Compound  Space group  Case  Theory  Remark  Result
intermetallic Co₄PdNi  P-6m2  -  MS-B86bl  -  formation energy 0.02 eV per atom
Ga3N2As  R32  -  rVV10  -  bulk modulus 39 GPa
intermetallic CoCu₃  Cmcm  parallel (FM) spin order  LDA  doubtful  net magnetic moment 0.33 μB per atom
zirconium molybdenum selenide (ZrMo₂Se₈)  P-3m1  -  PBEsol+DMFT  -  largest lasting moment of a d shell in the paramagnet 0.000 μB; largest instantaneous moment of a d shell 1.756 μB
C₁₄H₂₄N₂NiO₁₅P₄  C2/c  external pressure of 0.5 GPa  r²SCAN  -  net magnetic moment 0.03 μB per atom
Sr₂YBiO₂Te₃  Cm  -  r²SCAN  -  hole mass (harmonic mean over directions) 0.575 m_e
xenon (Xe)  Im-3m  -  rMS-RPBEl  -  mean electron effective mass 0.48 electron masses
C₁₁H₁₇NO₃  P1  +1.5% [001] uniaxial strain  rVV10  doubtful  mean electron effective mass 5.05 electron masses
Zn₄Cd₆SeSTe₈  P1  (001)-plane biaxial strain: +1%, cell clamped out of plane  sX-LDA  -  calculated band gap 1.26 eV
KYHfTiO₆  F-43m  external pressure of 4 GPa  G0W0+BSE  -  refractive index at 589 nm with excitons 2.240
ruthenium palladium iridium silicide (RuPd₄IrSi₃)  Amm2  -  HSE06  -  density of states within about 0.2 eV of the Fermi level 0.370 states/eV per atom
Sc₂PSe  Pmmn  -  optPBE-vdW  -  volume 19.9 Å³ per atom
TaCo  Immm  -  GGA-PBEsol  -  bulk modulus 249 GPa
β-lithium orthotantalate  -  -1% [001] uniaxial strain  r²SCAN  -  hole mass (harmonic mean over directions) 1.835 m_e; energy relative to the unstrained cell 0.647 meV/atom; uniaxial stress, positive in tension -1.816 GPa
intermetallic TaRhCoZn  F-43m  -  TM  -  net magnetic moment 0.25 μB per atom
intermetallic Ta₆CrMo₅  Immm  (010) plane strained biaxially by -1.5%  HSE06  -  volume 16.0 Å³ per atom